DFT results

formula	symmetry	system	theory	remark	eigenvalue of A(²⁹Si) closest to zero [MHz]	²⁹Si A-tensor principal component of second-largest magnitude [MHz]	largest-magnitude principal component of A(²⁹Si) [MHz]
diamond cubic Si	Fd-3m	Al on Si's site next to interstitial Fe, charge 0, spin 3/2, about Cs symmetry, nucleus: Si with 3 Si at 2.35 to 2.36 Å, 1 Al at 2.49 Å and 1 Fe at 2.68 Å, 2.68 Å from the atom with the most spin	HSE	the isotropic part lacks core polarization	-8.21	-8.65	-13.6
4H-SiC	P63mc	Fe substituting for Si (Fe_{Si}), 4H polytype, charge +2, spin 1, on the hexagonal site of Si, about C3v symmetry, nucleus: Si with 4 C at 1.88 to 1.89 Å, 5.33 Å from the atom with the most spin, mean of 9 alike	HSE	may be spin-contaminated; the isotropic part lacks core polarization	-1.36	-1.44	-1.78
quartz (SiO2)	P3221	missing O atom (v_{O}), charge -1, spin 1/2, about C1 symmetry, nucleus: Si with 3 O at 1.67 to 1.70 Å and 1 Si at 2.43 Å, with the most spin	HSE	a lower, rearranged state exists; the isotropic part lacks core polarization	-622	-635	-723